Formula & Space group & System & Method & Remark & Result \\
\hline
Hf2Co6C & Fm-3m & - & PBEsol & - & DOS near E_F (about ±0.2 eV) 0.552 states/eV per atom; degree of spin polarisation around E_F -32.60 %; G_VRH 112.7 GPa; Hill-averaged Young's modulus 291.8 GPa; second-order elastic constant C12 178.0 GPa; second-order elastic constant C44 132.7 GPa \\
Fe9Mo3Co2 & Amm2 & at 5 GPa & PBEsol & - & net magnetic moment μ 1.39 μ_B/atom \\
Hf2Ir3CuSi4 & P-4m2 & - & HSE06 & - & DOS near E_F (about ±0.2 eV) 0.336 states/eV per atom \\
CaCdC2O6 & R-3 & on the lattice of CaMgC2O6 & HSE06 & - & average electron effective mass 1.06 mₑ \\
TaRhCu2Ni2 & Imm2 & - & PET-OMat-S (machine-learned potential) & - & formation energy per atom -0.19 eV atom⁻¹ \\
PtNi2Ga & I-4m2 & - & r2SCAN & - & volume per atom 12.5 A^3/atom \\
C6H14N4O6 & P21/c & +4.5% biaxial strain in the (100) plane, other dimensions held & SG4 & - & calculated lowest direct bandgap 3.209 eV \\
1T-zirconium disulphide & - & - & LDA & - & G_VRH 31.74 GPa; Hill-averaged Young's modulus 77.31 GPa; second-order elastic constant C11 152.4 GPa; second-order elastic constant C12 30.00 GPa; second-order elastic constant C13 11.45 GPa \\
C2H9N4Te4P & Cc & - & LDA & doubtful: it includes the strain energy of another functional's geometry & formation energy per atom -0.16 eV atom⁻¹ \\
La2Y2Ge2O & I4/mmm & - & SevenNet-0 (machine-learned potential) & - & G_VRH 19.10 GPa; Hill-averaged Young's modulus 52.79 GPa; second-order elastic constant C11 143.7 GPa; second-order elastic constant C12 77.50 GPa; second-order elastic constant C13 47.84 GPa; second-order elastic constant C33 81.75 GPa \\
HgInTeI & P3m1 & -1.6% biaxial strain in the (0001) plane & LDA & - & volume per atom 33.8 A^3/atom \\
Zr4HfMoN6 & C2/m & - & PET-OMat-S (machine-learned potential) & without LO-TO splitting & ω_max(Γ) 718 cm-1 \\